Simulation summary

1. silicon-rich hydrogenated amorphous silicon nitride (SiN:H) with 13% H (modelled as Si52N56H16), reaction Si-N + H2 → Si-H + H-N of one molecule with one Si-N bond, at one 1.85 Å bond picked for a low transition state, with the attacked Si bonded to 4 N, and the leaving N to 3 Si at angles of 110° and 131° to the bond: r²SCAN on r²SCAN+rVV10 geometries (remark: not checked against measurements; the glass is a bond-switching model) pre-reaction complex (PRC) formation energy from the free gas molecule and the empty glass host -0.01 eV
2. porous organosilica glass (SiCOH) with Me/Si = 2/3 (simulation cell: Si27C18O45H54), reaction Si-O + HBr → Si-Br + H-O of one molecule with one Si-O bond, for one representative 1.62 Å Si–O bond, attacked Si coordinated by 4 O, leaving O by 2 Si, Si–O–Si angle 141°: rev-vdW-DF2 on r²SCAN+rVV10 geometries (remark: not checked against measurements; the glass is a bond-switching model) pre-reaction complex (PRC) formation energy from the free gas molecule and the empty glass host -0.33 eV
3. a-SiC:H with 42 at.% H (modeled as Si40C44H60), reaction Si-C + HF → Si-F + H-C of one molecule with one Si-C bond, at a representative 1.95 Å Si–C bond, with the attacked Si coordinated by 1 H and 3 C, and the leaving C by 4 Si at 108°, 109° and 110° to that bond: PBE0-D3(BJ) on r²SCAN+rVV10 geometries (remark: not checked against measurements; the glass is a bond-switching model) pre-reaction complex (PRC) formation energy from the free gas molecule and the empty glass host -0.06 eV
4. Si28B6P4O75 glass (a borophosphosilicate with Si, B and P in the atomic proportions 14:3:2), reaction P-O + HF → P-F + H-O of one molecule with one P-O bond, at a representative 1.56 Å P–O bond, attacked P coordinated by 4 O, leaving O by 1 P and 1 Si, P–O–Si angle 151°: r²SCAN on r²SCAN+rVV10 geometries (remark: not checked against measurements; the glass is a bond-switching model) pre-reaction complex (PRC) formation energy from the free gas molecule and the empty glass host -0.43 eV
5. HfAl2O5 (amorphous), reaction Al-O + NH3 → Al-NH2 + H-O of one molecule with one Al-O bond, one representative bond, d(Al–O) = 1.82 Å, forming ∠Al–O–Al = 98° and 132°, attacked Al bound to 5 O, leaving O to 3 Al: PBE0-D3(BJ) on r²SCAN+rVV10 geometries (remark: not checked against measurements; a learned potential made the glass; other bonds change too; the search is unsure in glasses with a metal) pre-reaction complex (PRC) formation energy from the free gas molecule and the empty glass host 1.20 eV
6. amorphous SiBCN with 8 at.% H (Si28B24N54C8H10 model), reaction Si-C + NH3 → Si-NH2 + H-C of one molecule with one Si-C bond, at one 1.77 Å bond picked for a low transition state and for a low product, with the attacked Si bonded to 2 N and 1 C, and the leaving C to 1 B and 2 Si at angles of 110° and 117° to the bond: r²SCAN on r²SCAN+rVV10 geometries (remark: not checked against measurements; the glass is a bond-switching model; this glass's gap and easiest reactions may be those of defects) pre-reaction complex (PRC) formation energy from the free gas molecule and the empty glass host -1.61 eV
7. SiO2 (amorphous, Si:OH = 6:1, model formula Si36O75H6), reaction Si-OH + H2O → Si-OH + H2O of one molecule with one Si-OH bond, one 1.62 Å bond chosen for a low-energy saddle point, first coordination shell 4 O around the attacked Si and 1 H + 1 Si around the leaving O, whose bond angle is 114°: r²SCAN+rVV10 (remark: not checked against measurements; the glass is a bond-switching model) pre-reaction complex (PRC) formation energy from the free gas molecule and the empty glass host -0.85 eV
8. amorphous hydrogenated silicon carbonitride (a-SiCN:H) containing 39 at.% hydrogen (Si36N22C28H54 model), reaction Si-CH3 + H2O → Si-OH + CH4 of one molecule with one Si-CH3 bond, scission of a representative 1.86 Å bond, with 2 N and 2 C around the attacked silicon and 3 H and 1 Si around the leaving carbon, whose other bonds lie 110°, 110° and 113° from it: rev-vdW-DF2 on r²SCAN+rVV10 geometries (remark: not checked against measurements; the glass is a bond-switching model) pre-reaction complex (PRC) formation energy from the free gas molecule and the empty glass host -0.47 eV
9. SiO2 (amorphous), reaction Si-O + HCl → Si-Cl + H-O of one molecule with one Si-O bond, for one representative 1.61 Å Si–O bond, attacked Si coordinated by 4 O, leaving O by 2 Si, Si–O–Si angle 158°: r²SCAN+rVV10 (remark: not checked against measurements; a learned potential made the glass) pre-reaction complex (PRC) formation energy from the free gas molecule and the empty glass host 0.01 eV
10. fluorosilicate glass (SiOF) with 7% F (modelled as Si36F8O68), reaction Si-F + NH3 → Si-NH2 + HF of one molecule with one Si-F bond, at one 1.58 Å bond picked as typical, with the attacked Si bonded to F at 1.58, O at 1.60, O at 1.62 and O at 1.62 Å, and the leaving F to 1 Si: PBE0-D3(BJ) on r²SCAN+rVV10 geometries (remark: not checked against measurements; the glass is a bond-switching model) pre-reaction complex (PRC) formation energy from the free gas molecule and the empty glass host -0.40 eV
11. SiOₓ glass (x = 1.75, simulated as Si40O70), reaction Si-Si + HF → Si-F + H-Si of one molecule with one Si-Si bond, at one 2.35 Å bond picked for a low product, with the attacked Si bonded to 3 O and 1 Si, and the leaving Si to 3 O and 1 Si at angles of 106°, 111° and 113° to the bond: r²SCAN+rVV10 (remark: not checked against measurements; the glass is a bond-switching model) pre-reaction complex (PRC) formation energy from the free gas molecule and the empty glass host -0.51 eV
12. organosilicate glass (SiCOH) with CH2 as a quarter of its bridges (modelled as Si32C16O48H32), reaction Si-C + HCl → Si-Cl + H-C of one molecule with one Si-C bond, at one 1.85 Å bond picked as typical, with the attacked Si bonded to 2 O and 2 C, and the leaving C to 2 H and 2 Si at angles of 110°, 110° and 111° to the bond: rev-vdW-DF2 on r²SCAN+rVV10 geometries (remark: not checked against measurements; the glass is a bond-switching model) pre-reaction complex (PRC) formation energy from the free gas molecule and the empty glass host -0.51 eV
13. low-k organosilicate glass (SiCOH) with a 1:1 CH3:Si ratio (Si22C22O33H66 supercell), reaction Si-O + HCl → Si-Cl + H-O of one molecule with one Si-O bond, at one 1.64 Å bond picked for a low transition state, with the attacked Si bonded to O at 1.61, O at 1.64, O at 1.64 and C at 1.84 Å, and the leaving O to 2 Si at an angle of 127° to the bond: r²SCAN on r²SCAN+rVV10 geometries (remark: not checked against measurements; the glass is a bond-switching model) pre-reaction complex (PRC) formation energy from the free gas molecule and the empty glass host -0.28 eV
14. Si2N2O (amorphous), reaction Si-N + H2 → Si-H + H-N of one molecule with one Si-N bond, one representative scissile bond of 1.75 Å making angles of 119° and 132° at N, first shells: 1 O and 3 N around the attacked Si, 3 Si around the leaving N: PBE0-D3(BJ) on r²SCAN+rVV10 geometries (remark: not checked against measurements; a learned potential made the glass) pre-reaction complex (PRC) formation energy from the free gas molecule and the empty glass host 0.36 eV
15. MgSiO3 (amorphous), reaction Si-O + NH3 → Si-NH2 + H-O of one molecule with one Si-O bond, one representative 1.62 Å bond forming angles of 80°, 128° and 139° at O, with 4 O ligands on the attacked Si and 1 Si and 3 Mg on the leaving O: PBE0-D3(BJ) on r²SCAN+rVV10 geometries (remark: not checked against measurements; a learned potential made the glass; other bonds change too; the search is unsure in glasses with a metal; counted from a lower form of the glass) pre-reaction complex (PRC) formation energy from the free gas molecule and the empty glass host 0.88 eV
16. methylated silica glass (SiCOH) with three Si atoms per methyl group (simulation cell Si30C10O55H30), reaction Si-O + H2 → Si-H + H-O of one molecule with one Si-O bond, for a single site chosen for its low-energy product, bond length 1.63 Å, the Si under attack bound to 3 O and 1 C and the departing O to 2 Si at 145° to that bond: r²SCAN+rVV10 (remark: not checked against measurements; the glass is a bond-switching model) pre-reaction complex (PRC) formation energy from the free gas molecule and the empty glass host -0.05 eV
17. a-SiN:H ([H] = 20 at.%, cell composition Si44N62H26), reaction Si-H + CH3OH → Si-OCH3 + H2 of one molecule with one Si-H bond, one 1.47 Å bond taken as typical, bond lengths at the attacked Si: 1.47 Å to H and 1.70, 1.73, 1.78 Å to N, outgoing H attached to 1 Si: rev-vdW-DF2 on r²SCAN+rVV10 geometries (remark: not checked against measurements; the glass is a bond-switching model) pre-reaction complex (PRC) formation energy from the free gas molecule and the empty glass host 0.56 eV
18. Si32P4O74 supercell representing PSG with Si/P = 8, reaction P=O + NH3 → P(NH2)-OH of one molecule with one P=O bond, at a 1.46 Å bond chosen as representative, where the P under attack has four O neighbors at 1.46, 1.55, 1.57 and 1.57 Å and the O of the double bond is bonded to 1 P: rev-vdW-DF2 on r²SCAN+rVV10 geometries (remark: not checked against measurements; the glass is a bond-switching model; other bonds change too) pre-reaction complex (PRC) formation energy from the free gas molecule and the empty glass host -0.58 eV
19. TiO2 (amorphous), reaction Ti-O + H2 → Ti-H + H-O of one molecule with one Ti-O bond, one site chosen for a low-lying TS, d(Ti–O) = 1.83 Å, ∠Ti–O–Ti = 146°, 6 O on the attacked Ti, 2 Ti on the leaving O: r²SCAN on r²SCAN+rVV10 geometries (remark: not checked against measurements; a learned potential made the glass; the search is unsure in glasses with a metal) pre-reaction complex (PRC) formation energy from the free gas molecule and the empty glass host 0.44 eV
20. amorphous SiOCN with 11 at.% H (Si40O40N18C10H14 model), reaction Si-C + H2O → Si-OH + H-C of one molecule with one Si-C bond, at one 1.88 Å bond picked as typical, with the attacked Si bonded to 2 O, 1 N and 1 C, and the leaving C to 4 Si at angles of 105°, 111° and 122° to the bond: r²SCAN+rVV10 (remark: not checked against measurements; the glass is a bond-switching model) pre-reaction complex (PRC) formation energy from the free gas molecule and the empty glass host -0.43 eV
21. hydrogenated amorphous silicon carbonitride (SiCN:H) with 21% H (modelled as Si46N32C26H28), reaction Si-H + NH3 → Si-NH2 + H2 of one molecule with one Si-H bond, at one 1.49 Å bond picked for a low transition state, with the attacked Si bonded to 1 H and 3 N, and the leaving H to 1 Si: PBE0-D3(BJ) on r²SCAN+rVV10 geometries (remark: not checked against measurements; the glass is a bond-switching model; this glass's gap and easiest reactions may be those of defects) pre-reaction complex (PRC) formation energy from the free gas molecule and the empty glass host -0.54 eV
22. amorphous Hf2Si2O5N2, reaction Si-N + H2O → Si-OH + H-N of one molecule with one Si-N bond, at one 1.69 Å bond picked as typical, with the attacked Si bonded to 3 O and 1 N, and the leaving N to 2 Si and 1 Hf at angles of 121° and 139° to the bond: r²SCAN+rVV10 (remark: not checked against measurements; a learned potential made the glass; other bonds change too; the search is unsure in glasses with a metal) pre-reaction complex (PRC) formation energy from the free gas molecule and the empty glass host -0.35 eV
23. As2Se3 (amorphous), reaction As-Se + H2O → As-OH + H-Se of one molecule with one As-Se bond, for one representative 2.5 Å As–Se bond, attacked As coordinated by 3 Se, leaving Se by 2 As, As–Se–As angle 88°: PBE0-D3(BJ) on r²SCAN+rVV10 geometries (remark: not checked against measurements; a learned potential made the glass) pre-reaction complex (PRC) formation energy from the free gas molecule and the empty glass host 0.09 eV